First-principles data

Crystal & Symmetry & System & Theory & Theoretical maximum gap around the Fermi energy [eV] & Theoretical energy of the lowest unoccupied state relative to the highest occupied state [eV] \\
\hline
MgInGaO₄ & Imma, no. 74 & - & HSE06 hybrid DFT & 3.647 & 3.647 \\
Sr₂LuBiO₆ & C2/m, no. 12 & Cd incorporated on the Lu sublattice, 1 out of 4 & r2SCAN meta-GGA & 2.053 & 0.000 \\